hexagonal Sc<sub>2</sub>Ni<sub>12</sub>P<sub>7</sub> (P-6) | r2SCAN meta-GGA | density of states within about 0.4 eV of the Fermi level: 0.508 states/eV per atom
La2Ir4SbAs3 (P-4m2) | r2SCAN meta-GGA | density of states within about 0.4 eV of the Fermi level: 0.487 states/eV per atom
tetragonal ordered CdS<sub>0.5</sub>Se<sub>0.5</sub> (I4<sub>1</sub>/amd), (110) surface plane, 3.9 Å thick film | DFT-LDA | ionization potential: 5.47 eV
tetragonal FePdP (P4/nmm), (100) surface plane, 7.2 Å thick film | MGGAC (remark: doubtful) | spin polarisation near the Fermi level: -22.89 %
TaSn3S6Se2, neutral S vacancy (site 3 of 6) in a sheet, 36-atom cell | r²SCAN+SOC | density of states within about 0.4 eV of the Fermi level: 0.204 states/eV per atom
monoclinic ordered BiSbS<sub>0.5</sub>Te<sub>2.5</sub> (Cm), neutral missing Sb atom (site 2 of 2), 30-atom supercell, referenced to the pure elements | HSE06+D3(BJ) (remark: doubtful: it includes the strain energy of another functional's geometry) | formation energy: 2.76 eV
Sc2W2C3 (P-1) | MS1 | density of states within about 0.4 eV of the Fermi level: 0.332 states/eV per atom
orthorhombic ZnSiN<sub>2</sub>, substitutional Fe on the Si site, 12.5% Fe-doped | vdW-DF-cx | net spin moment of the cell: 4 μB | largest spin moment on one atom: 3.032 μB